First-principles data

r2SCAN gives Pd7InGe2(103) surface [I4/mmm, #139] a vacuum work function of 4.43 eV.

r2SCAN predicts that Fe2Rh5Ge(041) surface [Pbam, #55] has a vacuum work function of 4.80 eV.

r2SCAN gives the (114) surface of HfTi2Al5 [I4/mmm] a vacuum work function of 4.38 eV.

PBEsol predicts that La3Si(111) surface [Pnma, #62] has a vacuum work function of 2.64 eV.

PBEsol predicts that SrPdGa3(131) surface [Cmcm, #63] has a vacuum work function of 3.80 eV.

r2SCAN predicts that Mg3NiGa3(113) surface [C2/m, #12] (treated as non-magnetic) has a vacuum work function of 4.01 eV.

r2SCAN gives ThGe2(130) surface [Cmmm, #65] a vacuum work function of 3.86 eV.

r2SCAN predicts that the (10-10) facet of kotulskite (PdTe) has a vacuum work function of 4.94 eV.